Crystal & Space group & Theory & States at the Fermi level [per eV per atom] \\
\hline
ditungsten carbide & P-31m & r2SCAN & 0.54 \\